{"compound": "Nd2Ti3O9", "space_group": "C2/c", "method": "r²SCAN", "remark": "4f moments left out", "magnetization M [μ_B/atom]": 0.0}
{"compound": "Ba(SeH)2", "space_group": "C2/c", "method": "r²SCAN+rVV10", "magnetization M [μ_B/atom]": 0.0}
{"compound": "Li3Zn", "space_group": "P-3m1", "method": "LDA", "magnetization M [μ_B/atom]": 0.0}
{"compound": "AcNi", "space_group": "P63/mmc", "method": "PBEsol", "magnetization M [μ_B/atom]": 0.0}